Computed values

With DFT-r2SCAN, we obtain for iron replacing platinum (FePt) (site 2 of 2) in Co4Pt3Pd intermetallic (#123) (Fe doping level: 16.7%) a N(E) within ~0.4 eV of E_F of 0.774 states/eV per atom, a spin polarization near E_F of -64.38 %, a net spin magnetic moment per cell of 21.86 μ_B and a largest local spin magnetic moment μ_spin of 3.129 μ_B.